DFT results

CaMgAsCl [Pmm2] was studied in SevenNet-0 (machine-learned potential), where its E_form equals -1.29 eV per atom.
InGaSb2 [P3m1] was studied in MACE-MPA-0 (machine-learned potential), where its elastic constant C44 equals 19.57 GPa.
Mg2Zn3O5 [R3m] was studied in SevenNet-0 (machine-learned potential), where its average volume per atom equals 12.4 Å³ per atom.
hafnium germanate [P4̄m2, No. 115] was studied in PBE, where its lowest ω_opt(Γ) (< 0 if imaginary) equals -47.07 cm⁻¹.
perovskite thallium manganese fluoride was studied in r2SCAN, where its average volume per atom equals 15.1 Å³ per atom.
Within MACE-MPA-0 (machine-learned potential), ZrO2 [P42/nmc] (+2% uniaxial strain along [110]) is found to have an E_strain of 5.555 meV per atom and a σ (uniaxial, tension positive) of 7.552 GPa.
ordered Ge₀.₂₅Si₀.₇₅O₂ [C2/m, No. 12] was studied in SevenNet-l3i5+D3(BJ) (machine-learned potential), where its E_form equals -2.47 eV per atom.
BiRuO₃ (bismuth ruthenium oxide) [R3m, No. 160] was studied in MACE-MPA-0 (machine-learned potential), where its elastic constant C44 equals 45.19 GPa.